1. Ga$_{2}$Mg$_{2}$BaLi$_{2}$ (R$\bar{3}$m, no. 166), constrained to the Li$_{2}$BaMg$_{2}$Si$_{2}$ lattice: LDA DOS near E$_{F}$ (about ±0.2 eV) 0.693 states/eV per atom
2. RuCrZrV (P4mm, no. 99), constrained to the TaZrCrRu lattice: PBEsol DOS near E$_{F}$ (about ±0.2 eV) 0.795 states/eV per atom, mean magnitude of the group velocity on the Fermi surface 3.393 10⁵ m/s, spin polarization ratio near the Fermi energy -20.55 %, maximum local spin moment 0.830 Bohr magnetons
3. AuTi$_{3}$N (Pm$\bar{3}$m, no. 221), +3% biaxial strain parallel to (001): r²SCAN+D3(BJ)-ATM DOS near E$_{F}$ (about ±0.2 eV) 0.568 states/eV per atom, spin polarization ratio near the Fermi energy 42.28 %, maximum local spin moment 0.317 Bohr magnetons, elastic strain energy 21.19 meV per atom, average in-plane stress (tensile positive) 9.125 GPa
4. Nb3Si5As (C2), on the lattice of Nb3Ge5As: PBEsol DOS near E$_{F}$ (about ±0.2 eV) 0.340 states/eV per atom
5. W$_{2}$B$_{3}$ (Imm2, no. 44): LDA DOS near E$_{F}$ (about ±0.2 eV) 0.267 states/eV per atom
6. Mo2S3Te (P3m1): revTPSS DOS near E$_{F}$ (about ±0.2 eV) 0.348 states/eV per atom
7. C40 VSi$_{2}$: HSE12s DOS near E$_{F}$ (about ±0.2 eV) 0.375 states/eV per atom
8. GaRhCaSr (R3m, no. 160): r²SCAN+rVV10 DOS near E$_{F}$ (about ±0.2 eV) 0.653 states/eV per atom, mean magnitude of the group velocity on the Fermi surface 4.709 10⁵ m/s
9. Sn2Si3 (Cm), on the lattice of Ge2Si3: PBEsol DOS near E$_{F}$ (about ±0.2 eV) 0.100 states/eV per atom
10. YAg (P63/mmc): LDA DOS near E$_{F}$ (about ±0.2 eV) 0.923 states/eV per atom
11. Ta2VB4 (Immm): PBEsol DOS near E$_{F}$ (about ±0.2 eV) 0.353 states/eV per atom, Voigt–Reuss–Hill shear modulus 220.9 GPa, Hill Young's modulus E$_{H}$ 531.1 GPa, ν (Hill average) 0.202, longitudinal sound speed in the polycrystalline material 7.285 km/s, transverse elastic wave velocity in the polycrystal 4.450 km/s
12. Ir$_{4}$Ti$_{3}$HfY$_{2}$ (C222, no. 21), [100] axis strained uniaxially by -0.8%: HSE06 DOS near E$_{F}$ (about ±0.2 eV) 0.747 states/eV per atom, elastic strain energy 0.664 meV per atom, σ (uniaxial, tension positive) -1.235 GPa
13. In$_{2}$Si (I4/mcm, no. 140): rev-vdW-DF2 DOS near E$_{F}$ (about ±0.2 eV) 0.416 states/eV per atom
14. AgEuSeF (P4/nmm, no. 129), [110] axis strained uniaxially by +1%: PBEsol DOS near E$_{F}$ (about ±0.2 eV) 2.575 states/eV per atom, spin polarization ratio near the Fermi energy 98.76 %, maximum local spin moment 6.714 Bohr magnetons, elastic strain energy 0.467 meV per atom, σ (uniaxial, tension positive) 0.757 GPa
15. PdAu$_{4}$La (F$\bar{4}$3m, no. 216): revTPSS DOS near E$_{F}$ (about ±0.2 eV) 0.530 states/eV per atom
16. Ni2Al3 (I4/mmm): r2SCAN DOS near E$_{F}$ (about ±0.2 eV) 0.248 states/eV per atom